Calculated properties

GeH₄ on the unhydroxylated, clean rutile SnO₂(110) slab, coverage 0.78 per nm², intact
functional: r2SCAN+rVV10
remark: at best metastable, as a reacted form is lower in r2SCAN+rVV10
Bader charge on the adsorbate (net, positive for electron loss): 0.12 e
VL shift upon adsorption: -0.63 eV

Ru(dmbd)(CO) adsorbed on Ru(10-15), dmbd: 2,3-dimethylbutadiene
functional: rev-vdW-DF2
Bader charge on the adsorbate (net): -0.53 e
Δφ on adsorption at 1.35 nm² per adsorbate: -0.51 eV
harmonic ν_max of the adsorbate: 3078 1/cm

freestanding WSe₂ monolayer with adsorbed H₂O₂, coverage 0.66 per nm², intact
functional: r2SCAN+rVV10
Bader charge on the adsorbate (net, positive for electron loss): -0.03 e
VL shift upon adsorption: 0.43 eV

MoOCl₄ adsorption complex on an amorphous SiO₂ surface carrying Si-CH₃ groups (4.1 groups/nm²), coverage 0.69 per nm², intact
functional: r2SCAN+rVV10
remark: one small patch, and a learned potential made the glass
Bader charge on the adsorbate (net, positive for electron loss): -0.01 e
VL shift upon adsorption: 0.17 eV